DFT results

According to rVV10, As substituting for Se (next to 1 V and 2 Zr) in ZrVSe4 [P2/m] (12.5% As) has a density of states within about 0.4 eV of the Fermi level of 0.518 states/eV per atom, a spin polarisation near the Fermi level of 45.08 %, a net spin moment of the cell of 1.1 μB and a largest spin moment on one atom of 1.142 μB.
According to r2SCAN, a neutral Mn_Pt center (site 3 of 5) in tetragonal MnPt14Pd [P4/mmm] (supercell of 32 atoms) has a density of states within about 0.4 eV of the Fermi level of 1.199 states/eV per atom, a spin polarisation near the Fermi level of 6.47 %, a net spin moment of the cell of 14.86 μB and a largest spin moment on one atom of 4.186 μB.
At the r2SCAN level, tetragonal WAlO4 [I41/a] shows a density of states within about 0.4 eV of the Fermi level of 0.450 states/eV per atom.
At the WC level, a neutral Cu_Al center (8-fold site) in tetragonal Co3CuAl4 [P4/mmm] (supercell of 32 atoms) shows a density of states within about 0.4 eV of the Fermi level of 0.451 states/eV per atom.
At the HSE06 level, a C_O center (site 1 of 3) in orthorhombic Sr2Cu3O5 [Cmmm] (20% C doping) shows a density of states within about 0.4 eV of the Fermi level of 0.212 states/eV per atom.
At the HSE06 level, an In_Pb center in hexagonal Ca5Pb3 [P63/mcm] (1/12 substitution) shows a density of states within about 0.4 eV of the Fermi level of 0.425 states/eV per atom.
At the PBEsol level, monoclinic Cr16CoNi [C2/m] shows a density of states within about 0.4 eV of the Fermi level of 1.126 states/eV per atom, a spin polarisation near the Fermi level of 2.12 %, a largest spin moment on one atom of 1.170 μB and an energy of mixing from Cr8Co and Cr8Ni in the I4/mmm structure of 1.454 meV/atom.
At the SG4 level, a neutral N_i center in tetragonal Mg8In [I4/mmm] (supercell of 27 atoms) shows a density of states within about 0.4 eV of the Fermi level of 0.411 states/eV per atom.
According to HSE06, Zn substituting for Mg in Mg2WRh3 [P4/mmm] (1 in 8) has a density of states within about 0.4 eV of the Fermi level of 0.444 states/eV per atom.
According to HSE06, rhombohedral Y3Mn3S8 [R-3m] (remark: not the ground state) has a density of states within about 0.4 eV of the Fermi level of 0.134 states/eV per atom, a spin polarisation near the Fermi level of 100 % and a largest spin moment on one atom of 4.378 μB.
According to revTPSS, a Cu_Ge center in trigonal Sc3CoGa3Ge2 [P31m] (1/6 substitution) has a density of states within about 0.4 eV of the Fermi level of 0.353 states/eV per atom.
According to HSE06, a neutral Ru_W center in tetragonal W2Ru5Ir [I4/mmm] (supercell of 32 atoms) has a density of states within about 0.4 eV of the Fermi level of 0.644 states/eV per atom.
According to r2SCAN, a neutral Pt vacancy in Ca3YPt4 [I4/mmm] (32-atom cell) (remark: doubtful) has a density of states within about 0.4 eV of the Fermi level of 0.324 states/eV per atom.
According to GAM, Nb2FeB2 [P4/mbm] has a density of states within about 0.4 eV of the Fermi level of 0.394 states/eV per atom, a spin polarisation near the Fermi level of 3.88 % and a largest spin moment on one atom of 2.337 μB.
According to HSE06+D3(BJ), an Y_Nb center in trigonal NbWV2S8 [P3m1] (1/4 substitution) has a density of states within about 0.4 eV of the Fermi level of 0.105 states/eV per atom, a spin polarisation near the Fermi level of 13.59 %, a net spin moment of the cell of 7.971 μB and a largest spin moment on one atom of 1.073 μB.
According to PBEsol, hexagonal Zr6NiGe2 [P-62m] has a density of states within about 0.4 eV of the Fermi level of 1.045 states/eV per atom.
According to HSE06, a Cu_Ir center in D019 WIr3 [P63/mmc] (1/18 substitution) has a density of states within about 0.4 eV of the Fermi level of 0.423 states/eV per atom.
At the HSE06 level, a neutral Co-on-Nb antisite in Nb4CoAs [P4/mcc] (24-atom cell) shows a density of states within about 0.4 eV of the Fermi level of 0.543 states/eV per atom.
According to AM05, Ni2InSn [Pmm2] has a density of states within about 0.4 eV of the Fermi level of 0.515 states/eV per atom.
At the SOGGA level, Ge substituting for Sn in La3RhAl3Sn2 [P31m] (1 in 6) shows a density of states within about 0.4 eV of the Fermi level of 0.486 states/eV per atom.
According to HSE12, a neutral Si_Te center in orthorhombic Sc5Si2Te [Fmmm] (supercell of 32 atoms) has a density of states within about 0.4 eV of the Fermi level of 0.784 states/eV per atom.
At the r2SCAN level, a Ga_Si center (site 2 of 5) in orthorhombic Si4C [Imm2] (1/40 substitution) shows a density of states within about 0.4 eV of the Fermi level of 0.080 states/eV per atom.
According to HSE06, As substituting for Ge in CaAl3Ge [P1] (11.1% As) has a density of states within about 0.4 eV of the Fermi level of 0.350 states/eV per atom.
At the HSE06 level, an In_Pb center in cubic Pb2TiNbO6 [Fm-3m] (1/8 substitution) (remark: doubtful) shows a density of states within about 0.4 eV of the Fermi level of 0.180 states/eV per atom.
According to r2SCAN, orthorhombic La2RuNi3As4 [C222] has a density of states within about 0.4 eV of the Fermi level of 0.546 states/eV per atom.
At the rVV10 level, Sn2Se3Te [Pm] (remark: doubtful: it relaxed to a cell whose proportions differ from the given one's by over 8%) shows a density of states within about 0.4 eV of the Fermi level of 0.424 states/eV per atom.
According to rev-vdW-DF2, a Lu_Sc center (6-fold site) in tetragonal Sc5InAl2 [I4/mcm] (1/20 substitution) has a density of states within about 0.4 eV of the Fermi level of 1.115 states/eV per atom.
According to HSE06+D3(BJ), trigonal Hf3TaSe8 [P-3m1] has a density of states within about 0.4 eV of the Fermi level of 0.203 states/eV per atom.
At the PBEsol level, a Br_Te center in tetragonal PdTeI [P42/mmc] (1/8 substitution) shows a density of states within about 0.4 eV of the Fermi level of 0.458 states/eV per atom.
According to HSE06, Zn substituting for In in Mg6In2Ga [P-62m] (1 in 6) (remark: doubtful) has a density of states within about 0.4 eV of the Fermi level of 0.270 states/eV per atom.
At the mBEEF level, a neutral Cu_Ti center (8-fold site) in rhombohedral Ti3Co4Cu [R-3m] (supercell of 32 atoms) shows a density of states within about 0.4 eV of the Fermi level of 0.570 states/eV per atom.
According to HSE06, trigonal La5ZrZn6Sn6 [P-31m] (middle impurity pair) has a density of states within about 0.4 eV of the Fermi level of 0.314 states/eV per atom.